Computed values

With rev-vdW-DF2, we obtain for F migration toward the surface in the Si/Ti-terminated C54-TiSi<sub>2</sub>(131) slab (axes a < b < c, 1.4 F atoms/nm², from its most stable site up to 2.15 Å deep to that on the surface) (remark: not checked against measurements; a host atom moved far off its site; metastable, as a structure with a displaced host atom lies lower; the saddle leads to a state with a displaced host atom) a kinetic prefactor (300 °C) of 7.1e+12 s⁻¹.